Computed values

elementary step Ru(acac)2(CO)<sub>2</sub>(ads) → Ru(acac)(CO)<sub>2</sub>(ads) + acac(ads) on Al-precovered Ru(10-15) (5.9 Al/nm²), 1.69 nm² cell, acac: acetylacetonate | optB88-vdW//rev-vdW-DF2 (remark: the same calculation in rev-vdW-DF2 missed its lab check on clean surfaces' barriers; the barrier may be too high, as the path starts above the reactants' lowest state; the clean surface was searched harder than the layer; an earlier saddle may be higher; the clean surface's value is doubtful; it binds differently on the clean surface) | energy of the transition state less that on the clean surface, both relative to the gas: -0.74 eV
the reaction HCOOH* → HCOO* + H* on Mo(321) precovered with 3.0 (CH3)3CN per nm², 1.67 nm² cell | RPBE//rev-vdW-DF2 (remark: the layer has a lower arrangement that the search missed; counts from the reactant's rearranged layer; the search may have missed a lower arrangement of the layer; the clean surface's cell may differ in width) | energy of the transition state less that on the clean surface, both relative to the gas: 0.84 eV